the gas-phase ion-pair formation e⁻ + InMe3 → InMe2⁺ + CH3⁻ + e⁻ / CCSD(T)//ωB97X-D3(BJ) (remark: not checked against measurements) / 0 K thermochemical limit for the reaction: 8.51 eV
the gas-phase dissociative ionization e⁻ + AlMe(OAc) → Al(OAc)⁺ + CH3 + 2 e⁻ / ωB97M-V//ωB97X-D3(BJ) (remark: not checked against measurements) / 0 K thermochemical limit for the reaction: 9.69 eV
gas-phase electron-impact dissociative ionization ZnClI + e⁻ → I⁺ + ZnCl + 2e⁻ / ωB97M-V//ωB97X-D3(BJ) (remark: not checked against measurements) / 0 K thermochemical limit for the reaction: 13.52 eV
gas-phase dissociative electron attachment e⁻ + Ti(C5Me5)(OMe)3 → Ti(OMe)3 + C5Me5⁻ / r2SCAN-D4//ωB97X-D3(BJ) (remark: not checked against measurements) / 0 K thermochemical limit for the reaction: 1.81 eV
formation of the SiO⁺/I⁻ ion pair in electron collisions with free SiOI molecules / CCSD(T)//ωB97X-D3(BJ) (remark: not checked against measurements) / 0 K thermochemical limit for the reaction: 9.04 eV
gas-phase dissociative ionization e⁻ + HfCp(OMe)3 → HfCp(OMe)2 + OCH3⁺ (rearranged) + 2 e⁻ / PBE0-D3(BJ)//ωB97X-D3(BJ) (remark: not checked against measurements) / 0 K thermochemical limit for the reaction: 12.01 eV
gas-phase dissociative ionization e⁻ + ZnEtI → ZnEt + I⁺ + 2 e⁻ / ωB97M-V//ωB97X-D3(BJ) (remark: not checked against measurements) / 0 K thermochemical limit for the reaction: 13.70 eV
the gas-phase ion-pair formation e⁻ + IrCp(PH3) → Ir(PH3)⁺ + Cp⁻ + e⁻ / PBE0-D3(BJ)//ωB97X-D3(BJ) (remark: not checked against measurements) / 0 K thermochemical limit for the reaction: 8.85 eV
gas-phase dissociative ionization e⁻ + TiCl3(StBu) → TiCl3 + StBu⁺ (rearranged) + 2 e⁻ / B2GP-PLYP-D3(BJ)//ωB97X-D3(BJ) (remark: not checked against measurements) / 0 K thermochemical limit for the reaction: 9.42 eV
gas-phase dissociative electron attachment e⁻ + Ir(C5Me5)(C2H4) → Ir(C2H4) + C5Me5⁻ / B2GP-PLYP-D3(BJ)//ωB97X-D3(BJ) (remark: not checked against measurements) / 0 K thermochemical limit for the reaction: 3.09 eV
the gas-phase dissociative electron attachment e⁻ + Pd(PF3) → Pd⁻ + PF3 / PBE0-D3(BJ)//ωB97X-D3(BJ) (remark: not checked against measurements) / 0 K thermochemical limit for the reaction: 1.47 eV
the gas-phase ion-pair formation e⁻ + NiCl2(cod) → NiCl2⁻ + cod⁺ + e⁻, cod: 1,5-cyclooctadiene / ωB97M-V//ωB97X-D3(BJ) (remark: not checked against measurements) / 0 K thermochemical limit for the reaction: 6.84 eV
the gas-phase dissociative ionization e⁻ + ZnMeEt → ZnMe⁺ + C2H5 + 2 e⁻ / ωB97M-V//ωB97X-D3(BJ) (remark: not checked against measurements) / 0 K thermochemical limit for the reaction: 10.14 eV
gas-phase dissociative ionization e⁻ + CF2=CFCH=CH2 → CH2CHCFCF⁺ (rearranged) + F + 2 e⁻, parent molecule: 1,1,2-trifluoro-1,3-butadiene / CCSD(T)//ωB97X-D3(BJ) / 0 K thermochemical limit for the reaction: 12.48 eV
gas-phase dissociative electron attachment e⁻ + Mo(iPrCp)H2 → Mo(iPrCp)H⁻ + H / ωB97M-V//ωB97X-D3(BJ) (remark: not checked against measurements; a ground state's spin is unsure) / 0 K thermochemical limit for the reaction: 2.01 eV
the gas-phase dissociative ionization e⁻ + BBrI → BI⁺ + Br + 2 e⁻ / CCSD(T)//ωB97X-D3(BJ) (remark: not checked against measurements) / 0 K thermochemical limit for the reaction: 12.04 eV
gas-phase dissociative electron attachment e⁻ + SnMe(OH)3 → Sn(OH)3⁻ + CH3 / r2SCAN-D4//ωB97X-D3(BJ) (remark: not checked against measurements) / 0 K thermochemical limit for the reaction: -0.24 eV
gas-phase dissociative electron attachment e⁻ + LaMe2 → LaMe + CH3⁻ / B2GP-PLYP-D3(BJ)//ωB97X-D3(BJ) (remark: not checked against measurements) / 0 K thermochemical limit for the reaction: 2.55 eV
dissociative ionization of gas-phase BH2(CF3) by electron impact to give BH(CF3)⁺ + H + 2e⁻ / ωB97M-V//ωB97X-D3(BJ) (remark: not checked against measurements) / 0 K thermochemical limit for the reaction: 13.37 eV
gas-phase dissociative ionization e⁻ + CF3COMe → CH3C(O)CF2 + F⁺ + 2 e⁻, parent molecule: 1,1,1-trifluoroacetone / r2SCAN-D4//ωB97X-D3(BJ) / 0 K thermochemical limit for the reaction: 22.25 eV
gas-phase dissociative electron attachment e⁻ + SnMe2(SiH3) → SnMe(SiH3)⁻ + CH3 / B2GP-PLYP-D3(BJ)//ωB97X-D3(BJ) (remark: not checked against measurements) / 0 K thermochemical limit for the reaction: 0.42 eV
the gas-phase dissociative ionization e⁻ + Si(NH2)(OMe)3 → Si(NH2)(OMe)2⁺ + OCH3 + 2 e⁻ / B2GP-PLYP-D3(BJ)//ωB97X-D3(BJ) (remark: not checked against measurements) / 0 K thermochemical limit for the reaction: 11.01 eV
process TeI(g) + e⁻ → Te⁺(g) + I(g) + 2e⁻ / CCSD(T)//ωB97X-D3(BJ) (remark: not checked against measurements) / 0 K thermochemical limit for the reaction: 10.55 eV
dissociative ionization of gas-phase FeF2 by electron impact to give FeF⁺ + F + 2e⁻ / r2SCAN-D4//ωB97X-D3(BJ) (remark: not checked against measurements) / 0 K thermochemical limit for the reaction: 14.05 eV
gas-phase ion-pair formation e⁻ + nBuOH → nPr⁺ (rearranged) + CH2OH⁻ + e⁻, parent molecule: 1-butanol / CCSD(T)//ωB97X-D3(BJ) (remark: not checked against measurements) / 0 K thermochemical limit for the reaction: 11.12 eV
dissociative ionization of gas-phase FeBr(CO)3 by electron impact to give Fe(CO)3⁺ + Br + 2e⁻ / r2SCAN-D4//ωB97X-D3(BJ) (remark: not checked against measurements; a ground state's spin is unsure) / 0 K thermochemical limit for the reaction: 10.83 eV
gas-phase NH2⁺ formation via e⁻ + ScH2(NH2) → ScH2 + NH2⁺ + 2e⁻ / PBE0-D3(BJ)//ωB97X-D3(BJ) (remark: not checked against measurements) / 0 K thermochemical limit for the reaction: 15.35 eV
gas-phase dissociative electron attachment e⁻ + GeH3(NMe2) → GeH3 + NMe2⁻ / B2GP-PLYP-D3(BJ)//ωB97X-D3(BJ) (remark: not checked against measurements) / 0 K thermochemical limit for the reaction: 2.60 eV
dissociative attachment process e + Si(CF3)F → F + Si(CF3)⁻ in the gas phase / B2GP-PLYP-D3(BJ)//ωB97X-D3(BJ) (remark: not checked against measurements) / 0 K thermochemical limit for the reaction: 4.38 eV
formation of the SbOCl⁺/Cl⁻ ion pair in electron collisions with free SbOCl2 molecules / r2SCAN-D4//ωB97X-D3(BJ) (remark: not checked against measurements) / 0 K thermochemical limit for the reaction: 8.20 eV
gas-phase dissociative electron attachment e⁻ + Hf(NMe2)2(OH)2 → Hf(NMe2)2(OH) + OH⁻ / B2GP-PLYP-D3(BJ)//ωB97X-D3(BJ) (remark: not checked against measurements) / 0 K thermochemical limit for the reaction: 4.00 eV
reaction CF3CH2I(g) + e⁻ → CF3(g) + CH2I⁻(g), parent molecule: 1,1,1-trifluoro-2-iodoethane / r2SCAN-D4//ωB97X-D3(BJ) (remark: not checked against measurements) / 0 K thermochemical limit for the reaction: 2.80 eV